Computed values

transition-state theory on r2SCAN+rVV10 predicts that a single F atom adsorbed on Cu(111) (remark: this method missed its lab check on barriers; only a scale, as the barrier is under 3 kT) has a rate per path of hopping in the easiest direction (250 °C) of 2.7e+11 s⁻¹ and a rate per path of hopping in the easiest direction (400 °C) of 4.8e+11 s⁻¹.